{"compound": "Na₂B₂F₄H₄", "space_group": "P1", "system": "gap: G0W0, wavelength: 157, thickness: 500", "method": "an independent-particle absorption spectrum (r2SCAN, shifted to G0W0's gap)", "calculated height of the onset of absorption above the band gap [eV]": 0.04, "refractive index at 157 nm": 1.47, "birefringence at 157 nm": 0.028}
{"compound": "RbSnAs", "space_group": "P63mc", "system": "gap: own, wavelength: 589, thickness: 500", "method": "r2SCAN meta-GGA", "calculated height of the onset of absorption above the band gap [eV]": 0.27, "calculated Kane energy of the transition across the least direct gap [eV]": 1.59, "spread of the onset of absorption between polarisations [eV]": 0.80, "absorption coefficient at 589 nm [per μm]": 16.81, "limiting solar efficiency of a film 500 nm thick [%]": 13.8, "refractive index at 589 nm": 3.88}
{"compound": "Na₁₁Si₆As₅Te₂₂", "space_group": "C2", "system": "gap: HSE06, wavelength: 589, thickness: 30", "method": "an independent-particle absorption spectrum (r2SCAN+rVV10, shifted to HSE06's gap)", "calculated height of the onset of absorption above the band gap [eV]": 0.12, "refractive index at 589 nm": 4.55, "birefringence at 589 nm": 1.286}
{"compound": "CsCuZrSe3", "space_group": "Cmcm", "system": "gap: own, wavelength: 589, thickness: 500", "method": "r2SCAN+rVV10", "calculated height of the onset of absorption above the band gap [eV]": 0.07, "calculated Kane energy of the transition across the least direct gap [eV]": 0.20, "spread of the onset of absorption between polarisations [eV]": 0.74, "absorption coefficient at 589 nm [per μm]": 17.77, "limiting solar efficiency of a film 500 nm thick [%]": 13.0, "refractive index at 589 nm": 3.77}
{"compound": "ZrMg₂S₄", "space_group": "Cmmm", "system": "gap: own, wavelength: 589, thickness: 500", "method": "an independent-particle absorption spectrum (r2SCAN, shifted to LDA's gap)", "calculated height of the onset of absorption above the band gap [eV]": 0.10, "spread of the onset of absorption between polarisations [eV]": 1.29, "absorption coefficient at 589 nm [per μm]": 4.86, "limiting solar efficiency of a film 500 nm thick [%]": 28.6}
{"compound": "Rb₂TeI₄Cl₂", "space_group": "I4/mmm", "system": "gap: HSE06, wavelength: 589, thickness: 500", "method": "an independent-particle absorption spectrum (r2SCAN, shifted to HSE06's gap)", "calculated height of the onset of absorption above the band gap [eV]": 0.39, "refractive index at 589 nm": 2.72, "birefringence at 589 nm": 0.843}
{"compound": "Ba3SrTa2O9", "space_group": "P63/m", "system": "gap: G0W0, wavelength: 233, thickness: 500", "method": "an independent-particle absorption spectrum (r2SCAN+rVV10, shifted to G0W0's gap)", "calculated height of the onset of absorption above the band gap [eV]": 0.11, "refractive index at 233 nm": 2.13, "birefringence at 233 nm": 0.098}
{"compound": "potassium metaphosphate", "space_group": "P2₁/c", "system": "gap: HSE06, wavelength: 589, thickness: 500", "method": "an independent-particle absorption spectrum (r2SCAN, shifted to HSE06's gap)", "calculated height of the onset of absorption above the band gap [eV]": 0.62, "refractive index at 589 nm": 1.54, "birefringence at 589 nm": 0.022, "experiment": "KPO3 (amorphous): refractive index 1.474 (at 546.1 nm)"}
{"compound": "MgMoO4", "space_group": "P-421m", "system": "gap: HSE06, wavelength: 589, thickness: 500", "method": "an independent-particle absorption spectrum (r2SCAN, shifted to HSE06's gap)", "calculated height of the onset of absorption above the band gap [eV]": 0.54, "spread of the onset of absorption between polarisations [eV]": 0.13, "absorption coefficient at 589 nm [per μm]": 0.00, "limiting solar efficiency of a film 500 nm thick [%]": 1.1, "Abbe number": 14.1}
{"compound": "MoCdMg₂O₆", "space_group": "R3", "system": "gap: HSE06, wavelength: 589, thickness: 500", "method": "an independent-particle absorption spectrum (r2SCAN, shifted to HSE06's gap)", "calculated height of the onset of absorption above the band gap [eV]": 0.11, "spread of the onset of absorption between polarisations [eV]": 0.00, "absorption coefficient at 589 nm [per μm]": 0.00, "limiting solar efficiency of a film 500 nm thick [%]": 0.9, "refractive index at 589 nm": 2.37, "birefringence at 589 nm": 0.040}
{"compound": "Na₇SbS₆", "space_group": "R3", "system": "gap: HSE06, wavelength: 480, thickness: 500", "method": "an independent-particle absorption spectrum (r2SCAN, shifted to HSE06's gap)", "calculated height of the onset of absorption above the band gap [eV]": 0.59, "refractive index at 480 nm": 2.09, "birefringence at 480 nm": 0.048}
{"compound": "ZrRb₂Te₂Se", "space_group": "Cmc2₁", "system": "gap: HSE06, wavelength: 589, thickness: 500", "method": "an independent-particle absorption spectrum (r2SCAN+rVV10, shifted to HSE06's gap)", "calculated height of the onset of absorption above the band gap [eV]": 0.04, "spread of the onset of absorption between polarisations [eV]": 1.08, "absorption coefficient at 589 nm [per μm]": 13.46, "limiting solar efficiency of a film 500 nm thick [%]": 25.2, "refractive index at 589 nm": 2.20, "birefringence at 589 nm": 0.208}
{"compound": "AcLuS₃", "space_group": "Pnma", "system": "gap: HSE06, wavelength: 589, thickness: 500", "method": "an independent-particle absorption spectrum (PBEsol, shifted to HSE06's gap)", "calculated height of the onset of absorption above the band gap [eV]": 1.43, "refractive index at 589 nm": 2.87, "birefringence at 589 nm": 0.043}